First-principles data

According to r²SCAN+D3(BJ), a two-dimensional (2D) nanosheet of Be2H3BO5 (P1) (1 layer) (remark: doubtful) has an electron affinity of 0.5 eV.